Computed values

Compound & Symmetry & System & Functional & Remark & Result & experimental value \\
\hline
Pb$_2$HgSn$_2$Te$_5$ & P4mm, tetragonal & - & PET-MAD-S 1.6 (machine-learned potential) & without LO-TO splitting & top zone-centre optical mode 125 cm-1 & - \\
InGa$_2$Bi$_3$ & I$\bar{4}$m2, tetragonal & - & DFT (PBE) & - & average volume per atom 35.7 Å³ per atom & - \\
rock-salt HfN & Fm-3m & - & DFT (PBE) & - & C$_{44}$ 126.1 GPa; Poisson's ratio ν$_H$ in the Hill approximation 0.249; polycrystalline P-wave velocity 5.934 km/s; shear sound speed (polycrystalline) 3.431 km/s; θ$_D$ from elastic constants 501.3 K & C44 = 150 GPa (rock salt), Poisson's ratio = 0.25 (cubic), Debye temperature = 421 K (B1, calorimetric, computed per mole of metal atoms only, low-temperature specific heat) \\
Mn$_2$WO$_6$ & Cmce, orthorhombic & - & r2SCAN meta-GGA & - & calculated gap between occupied and unoccupied bands at the sampled k-points (may overestimate the band gap, reported as 0 below 0.1 eV) 0.00 eV & - \\
CoNi$_2$Si$_6$ & Immm, orthorhombic & +0.75% biaxial strain in the (001) plane & DFT (PBEsol) & - & distance from Si to its farthest first-shell neighbor 2.331 Å; lattice strain perpendicular to the (001) planes -0.525 % & - \\
PdCu$_5$Sn$_2$ & Pm, monoclinic & -0.5% uniaxial strain along [100] & DFT (PBEsol) & - & average volume per atom 14.2 Å³ per atom & - \\
In4PAsSb2 & I-4 & +0.75% biaxial strain in the (001) plane & DFT-LDA & - & average volume per atom 29.8 Å³ per atom & - \\
MgCdZnO$_3$ & P3m1, trigonal & - & DFT-LDA & - & E$_f$ -1.81 eV atom⁻¹ & - \\